Computed values

Task: estimate the r2SCAN result for Co2In2SnBi (Cm).
Answer: a-axis lattice constant 7.586 Å, b lattice parameter 4.375 Å, length of lattice vector c 7.731 Å, mass per unit volume 9.254 g/cm³, ⟨d_NN⟩ 2.656 Å and mean Bi–neighbor distance (4 nearest neighbors) 2.714 Å